{"formula": "cubic InAs(110) on a monoclinic ZrS3(001) substrate, lattice match 2", "xc": "r²SCAN+rVV10", "work per unit area to separate the interface into two free surfaces [J/m²]": 0.233, "minimum interfacial distance [Å]": 3.35, "interface dipole (ID) [eV]": 0.0408}